Computed values

According to ωB97M-V//r²SCAN+rVV10, COS adsorbed on Si(100)-(2×1), with one OH and one H on each dimer, and every OH on the same side of the row (coverage 0.85 per nm², reacted: its O on 1 Si, its C on 1 Si, inserted into a surface bond, and in the surface 1 Si-Si bond opened) (remark: not checked against measurements; other products may be lower) has an energy of reactive adsorption from the gas phase, negative for exothermic adsorption of -0.75 eV.
At the HSE06-D3//r²SCAN+rVV10 level, CF3 adsorbed on amorphous SiO2 with 4.1 OH per nm² (coverage 0.69 per nm², reacted: split into CF2 (on O) and F (on Si), 1 C-F bond opened) (remark: the same calculation in r2SCAN+rVV10 missed its lab check; one small patch, and a learned potential made the glass; the surface is metastable, as it has a lower form; other products may be lower) shows an energy of reactive adsorption from the gas phase, negative for exothermic adsorption of -1.37 eV.
According to ωB97M-V//r²SCAN+rVV10, MoO2Cl2 adsorbed on amorphous HfO2 with 6.7 F per nm² (coverage 0.84 per nm², reacted: split into MoO2Cl (on Hf and O) and Cl (on Hf), 1 Mo-Cl bond opened) (remark: not checked against measurements; one small patch, and a learned potential made the glass; the surface is metastable, as it has a lower form; other products may be lower) has an energy of reactive adsorption from the gas phase, negative for exothermic adsorption of -1.60 eV.